{"compound": "thermal ALD of Ru on Ru(0001) from Ru(dmpd)2, then O2, then H2", "system": "doses: 10 Pa for 2 s then 100 Pa for 10 s then 100 Pa for 10 s, with 5 s purges, dmpd: 2,4-dimethylpentadienyl", "method": "a mean-field microkinetic model on r2SCAN+rVV10//rev-vdW-DF2 (worse than guessing on published processes)", "remark": "this model missed its lab check; the model has no sink for the precursor's carbon, so any that stays limits growth; no growth of Ru; that may be false, as this functional puts deposition too far uphill", "net Ru growth per cycle (200 °C) [atoms/nm²]": 0.00}